Computed values

formula, symmetry, system, theory, ²⁷Al quadrupolar coupling constant [MHz], electric field gradient asymmetry parameter, net spin within the atom's Voronoi cell [electrons], s-orbital spin population in the atom's PAW sphere [electrons], atomic p spin population ρ_p (PAW sphere) [electrons], atomic d spin population ρ_d (PAW sphere) [electrons]
α-Al2O3, #167, "hafnium–calcium defect pair (Hf_Al–Ca_Al), charge +1, spin 1/2, about C1 symmetry, nucleus: Al with 6 O at 1.84 to 1.97 Å, 1.87 Å from the atom with the most spin", HSE06, 1.26, 0.68, -0.004, -0.001, -0.003, -0.001